- YTaC₂ (space group Pnma, no. 62): r2SCAN net magnetic moment 0.00 μB/atom
- ordered Ba₀.₅Sr₀.₅HfO₃ (space group I4̄2m, no. 121): r2SCAN density 7.96 g/cm³, cohesive energy 7.00 eV/atom